Computed values

At the r2SCAN meta-GGA level, Ti3RuCoCu (I4/mmm) (biaxially strained by +1.5% in the (001) plane) shows an out-of-plane strain normal to (001) of -1.742 %.
At the HSE06 hybrid DFT level, CuAu-ordered CuInS2 (P-4m2) (-0.8% biaxial strain in the (001) plane) shows an out-of-plane strain normal to (001) of 1.124 %.
According to r2SCAN meta-GGA, Pd7Al (I4/mmm) (biaxially strained by -0.8% in the (001) plane) has an out-of-plane strain normal to (001) of 1.150 %.
At the r2SCAN meta-GGA level, NbW8 (I4/mmm) (biaxially strained by +3% in the (001) plane) shows an out-of-plane strain normal to (001) of -2.032 %.